Computed values

Calculations on Ti3Rb2KP3Br6 (P-62m) with GGA-PBE (remark: doubtful: it includes the strain energy of another functional's geometry) yield a mixing energy relative to RbTiPBr2 and KTiPBr2 in the P-6m2 structure of 0.644 meV per atom.